crystal; symmetry; system; functional; result
Ba7Ni2O9; Fm-3m, no. 225; -; r2SCAN+U; "density 5.96 g/cm³; energy above competing phases 201 meV/atom"
Ga26O3N21; Pm; -; DFT-r2SCAN; volume 12 Å³ per atom
AgCuB2Se4; P2221; temperature: 300; Boltzmann equation in PET-MAD, on a structure that the potential relaxed and DFT didn't; "mean lattice thermal conductivity at 300 K by the Boltzmann equation in a learned potential 1.54 W/(m K); lattice thermal conductivity in its best direction at 300 K by the Boltzmann equation in a learned potential 1.61 W/(m K); lattice thermal conductivity in its worst direction at 300 K by the Boltzmann equation in a learned potential 1.47 W/(m K); ratio of the best direction's lattice thermal conductivity to the worst's at 300 K by the Boltzmann equation in a learned potential 1.10; mean lattice thermal conductivity with one isotope of each element at 300 K by the Boltzmann equation in a learned potential 1.61 W/(m K); mean width of the phonons, as a share of their frequency, at 300 K by the Boltzmann equation in a learned potential 3.09 %"
Zr2TaNb6Pb; Pmma; -; DFT-PBEsol; net magnetic moment 0.0 μB per atom